DFT results

[r2SCAN] amorphous InGaZnO₄ quenched at 3 K/ps, O atom (neighbours Ga at 1.96 Å (which has 5 O), Zn at 2.00 Å (4 O), In at 2.08 Å (4 O); 2.62 Å from the defect) at an O vacancy holding one H (charge +1; as H on metal; the missing O was bonded to 1 Ga and 2 Zn; nearest metals Ga at 1.5 Å, Zn at 2.0 Å, Zn at 2.6 Å, Ga at 2.9 Å and Ga at 2.9 Å) (remark: not checked against measurements; a learned potential made the glass; includes a lasting rearrangement of the glass; without the cell's charged background, about 0.2 eV higher per unit of positive charge; with the core hole its sign may differ): O 1s BE shift (initial state only) vs. mean O BE of the defect-free film = -0.34 eV, O 1s binding energy shift without final-state effects, relative to the same atom in the absence of the defect = -0.33 eV